CuMo0.5W0.5O4 [P-1], randomly substituted solid solution / DFT-r2SCAN / mixing energy per atom (ΔE_mix): 0.6 meV/atom / Ω (regular solution model): 0.015 eV per shared site / net spin magnetic moment per atom: 0.00 μB per atom / mass density: 6.66 g/cm^3 / (V − V_Vegard)/V_Vegard: -0.1 %
Rh1.5V0.5O3 [R-3c], randomly substituted solid solution / r2SCAN+U / mixing energy per atom (ΔE_mix): 1.0 meV/atom / Ω (regular solution model): 0.013 eV per shared site / net spin magnetic moment per atom: 0.00 μB per atom / mass density: 7.23 g/cm^3 / (V − V_Vegard)/V_Vegard: -0.1 %
SrCu0.5Pt1.5Sb2 [P4/nmm], randomly substituted solid solution / DFT-r2SCAN (remark: The cell didn't keep the structure that is given, since the atoms of one kind of site moved 0.30 Å together, so its values are those of a distorted form) / mixing energy per atom (ΔE_mix): -0.2 meV/atom / Ω (regular solution model): -0.003 eV per shared site / mass density: 9.40 g/cm^3 / (V − V_Vegard)/V_Vegard: 0.2 %
RuAl0.767Si0.233 [Pm-3m], randomly substituted solid solution / DFT-r2SCAN / mixing energy per atom (ΔE_mix): -51.4 meV/atom / Ω (regular solution model): -0.574 eV per shared site / mass density: 8.20 g/cm^3 / (V − V_Vegard)/V_Vegard: -0.4 %